DFT-PBEsol run on MgOsO4 (Pnc2) finished: density of states within about 0.4 eV of the Fermi level = 0.545 states/eV per atom, shear modulus (Hill average) = 86.27 GPa, Young's modulus (Hill average) = 220.5 GPa, Poisson's ratio (Hill average) = 0.278, longitudinal speed of sound in a polycrystal = 6.217 km/s, transverse speed of sound in a polycrystal = 3.447 km/s
r²SCAN+rVV10 run on Co2 Pd5 Pt1 (#139) finished: density of states within about 0.4 eV of the Fermi level = 0.895 states/eV per atom, spin polarisation near the Fermi level = -43.03 %, largest spin moment on one atom = 2.356 μB
DFT-HSE06 run on In2Bi3SbTe2 (P1) finished: density of states within about 0.4 eV of the Fermi level = 0.248 states/eV per atom
rMS-RPBEl run on Mo1 Si8 W2 Zr1 (#47) finished: density of states within about 0.4 eV of the Fermi level = 0.223 states/eV per atom
DFT-r2SCAN run on Pt2RhAuZn2 (I4/mmm) finished: density of states within about 0.4 eV of the Fermi level = 0.613 states/eV per atom, highest zone-centre vibration of the computed cell = 223.8 cm⁻¹, energy of mixing from Pt3AuZn2 and Rh3AuZn2 in the P4/mmm structure = 0.053 meV/atom
DFT (LDA) run on Al1 Ga6 P3 Sb4 (#160), in the Ga6AlP3As4 lattice finished: density of states within about 0.4 eV of the Fermi level = 0.067 states/eV per atom
DFT-PBEsol run on Al2 C2 La5 Y1 (#139) finished: density of states within about 0.4 eV of the Fermi level = 0.764 states/eV per atom, shear modulus (Hill average) = 39.26 GPa, Young's modulus (Hill average) = 97.43 GPa, Poisson's ratio (Hill average) = 0.241, longitudinal speed of sound in a polycrystal = 4.600 km/s, transverse speed of sound in a polycrystal = 2.688 km/s
DFT-PBEsol run on Au5 W1 (#10) finished: density of states within about 0.4 eV of the Fermi level = 0.829 states/eV per atom
HSEsol run on Ag1 Hg1 Mg2 Zn2 (#12) finished: density of states within about 0.4 eV of the Fermi level = 0.219 states/eV per atom, highest zone-centre vibration of the computed cell = 256.1 cm⁻¹
DFT-HSE06 run on Al1 Li1 Mg1 Zn3 (#160) (remark: doubtful) finished: density of states within about 0.4 eV of the Fermi level = 0.217 states/eV per atom
rMS-RPBEl run on NbCo2Si2 (I4/mmm) finished: density of states within about 0.4 eV of the Fermi level = 0.495 states/eV per atom
WC run on CrB-type ScSi finished: density of states within about 0.4 eV of the Fermi level = 0.544 states/eV per atom
DFT-PBEsol run on Nb1 Pt3 Zn2 (#123) finished: density of states within about 0.4 eV of the Fermi level = 0.374 states/eV per atom, highest zone-centre vibration of the computed cell = 242.9 cm⁻¹
MS0 run on L12 PtCu3 finished: density of states within about 0.4 eV of the Fermi level = 0.503 states/eV per atom
HSE12+SOC run on Al9 La1 Sr2 (#166), in the Ca2LaAl9 lattice finished: density of states within about 0.4 eV of the Fermi level = 0.345 states/eV per atom
DFT-HSE06 run on Hf3ZrTi2Au3Cu3 (Cmm2), +1.2% uniaxial strain along [001] finished: density of states within about 0.4 eV of the Fermi level = 0.429 states/eV per atom, energy relative to the unstrained cell = 0.942 meV/atom, uniaxial stress, positive in tension = 1.392 GPa
DFT-HSE06 run on Ir10 Ta1 V1 (#12) finished: density of states within about 0.4 eV of the Fermi level = 0.482 states/eV per atom, energy of mixing from VIr5 and TaIr5 in the Cmmm structure = 8.773 meV/atom
DFT-r2SCAN run on Al3 Bi1 O6 Sb2 (#12) finished: density of states within about 0.4 eV of the Fermi level = 0.136 states/eV per atom, highest zone-centre vibration of the computed cell = 624.0 cm⁻¹, energy of mixing from AlBiO2 and AlSbO2 in the C2/m structure = -0.285 meV/atom
BEEF-vdW run on Al2 P1 (#12) finished: density of states within about 0.4 eV of the Fermi level = 0.401 states/eV per atom
HISS+SOC run on Al2 Cd3 Si2 Sr2 Zn1 (#5) finished: density of states within about 0.4 eV of the Fermi level = 0.197 states/eV per atom
optB88-vdW run on Ag1 Cu3 Ti2 (#187) finished: density of states within about 0.4 eV of the Fermi level = 0.762 states/eV per atom, energy of mixing from TiCu2 and TiAg2 in the P6/mmm structure = 31.59 meV/atom
mBEEF run on Ag1 Au1 Hf8 Ir2 (#139) finished: density of states within about 0.4 eV of the Fermi level = 0.550 states/eV per atom, energy of mixing from Hf4IrAu and Hf4IrAg in the P4/mmm structure = -1.432 meV/atom
AM05 run on ordered Ti2Mg0.5Cd0.5 (#65) (remark: doubtful: the average over energy may be far from the value at the Fermi level itself, and can even change the other way) finished: density of states within about 0.4 eV of the Fermi level = 0.752 states/eV per atom
HISS run on Ga2 Ge3 In1 La3 Y3 (#5), -1.5% (001) biaxial strain finished: density of states within about 0.4 eV of the Fermi level = 0.534 states/eV per atom, energy relative to the unstrained cell = 5.948 meV/atom, mean in-plane stress, positive in tension = -2.516 GPa
vdW-DF3-opt2 run on Al2Ga2N3As (Cm) finished: density of states within about 0.4 eV of the Fermi level = 0.056 states/eV per atom
DFT-HSE06 run on Al3 C2 N1 Ti6 (#8), +2.4% (010) biaxial strain finished: density of states within about 0.4 eV of the Fermi level = 0.337 states/eV per atom, energy relative to the unstrained cell = 16.25 meV/atom, mean in-plane stress, positive in tension = 7.740 GPa
mBEEF run on Sr5CaAg4Zn2 (C2/m) finished: density of states within about 0.4 eV of the Fermi level = 0.754 states/eV per atom
DFT-PBEsol run on Ag8 Au3 Cu1 (#12) finished: density of states within about 0.4 eV of the Fermi level = 0.254 states/eV per atom, highest zone-centre vibration of the computed cell = 183.3 cm⁻¹
HSEsol run on As1 In4 N1 Sb2 (#6) finished: density of states within about 0.4 eV of the Fermi level = 0.079 states/eV per atom, energy of mixing from In4NSb3 and In4NAs3 in the Pmm2 structure = 0.115 meV/atom
r²SCAN+rVV10 run on Co5 Nb1 (#65) finished: density of states within about 0.4 eV of the Fermi level = 0.759 states/eV per atom, spin polarisation near the Fermi level = -49.66 %, largest spin moment on one atom = 1.752 μB
r²SCAN-L run on Au2 Pt3 Rh3 Zn4 (#139), uniaxial strain ε = -0.8% along [001] finished: density of states within about 0.4 eV of the Fermi level = 0.673 states/eV per atom
DFT (LDA) run on La1 Sb2 Sc2 Y1 (#74) finished: density of states within about 0.4 eV of the Fermi level = 1.065 states/eV per atom